First-principles data

- monoclinic SrLa2Ag2Al7 [#12], neutral hydrogen at an interstitial site (H_i), 36-site supercell: r2SCAN+SOC DOS within ~0.4 eV of E_F 0.384 states/eV per atom